Computed values

formula & case & theory & remark & result \\
\hline
clean Si(001)-2×1 with rebonded SB steps & reaction NH3(g) → NH2* + H* (dissociative adsorption) at the two atoms of the upper terrace's last dimer (bare Si and bare Si), 4.73 nm² cell & HSE06-D3(BJ)//r²SCAN+rVV10 & r2SCAN+rVV10 missed its lab check on barriers; the steps were kept buckled, though a level form with spins is lower in some methods & activation energy with respect to the adsorbed reactant 1.16 eV; saddle-point energy relative to the separated reactants -0.47 eV; backward reaction barrier 1.69 eV \\
hydrogen-terminated diamond(100) (2×1), a single H on every dimer atom & etch step (*C)CH3 + H(g) → *C• + CH4(g) (H• breaking the last C-C back bond; once the site has reacted with 2 H2), 1.01 nm² cell & ωB97M-V//r²SCAN+rVV10 with a CCSD(T) cluster correction & this method missed its lab check on barriers; semilocal DFT tends to lower or remove radicals' barriers & reaction barrier with respect to the adsorbed reactant 0.61 eV; transition-state energy vs. reactants at infinite separation 0.62 eV; overall barrier including desorption (largest rise from any state to a later one) 0.62 eV \\
clean InN(0001)-2×2 with In adatoms & reaction SiH2Cl2(g) → SiH2Cl* + Cl* (dissociative adsorption; SiH2Cl goes to the In adatom and Cl to the In rest atom) at an adatom and the nearest rest atom (bare In and bare In), 1.30 nm² cell & rev-vdW-DF2//r²SCAN+rVV10 & r2SCAN+rVV10 missed its lab check on barriers; a lower path may exist; its electronic state is in doubt; the path was followed in a higher electronic state & activation energy with respect to the adsorbed reactant 0.58 eV; saddle-point energy relative to the separated reactants 0.12 eV; backward reaction barrier 1.70 eV; overall reaction barrier, maximum energy rise from any state to a subsequent state 0.58 eV \\
otherwise H-covered Ge(110) & reaction SnCl3* + H* → SnCl2* + HCl(g) (elimination from an adsorbed fragment; the group's Cl leaves with the other site's H) at two bonded surface atoms (Ge-SnCl3 and Ge-H), 1.36 nm² cell & r²SCAN+rVV10 & not checked against measurements; no saddle was found; the path's product lies well above the lowest & activation barrier 2.05 eV \\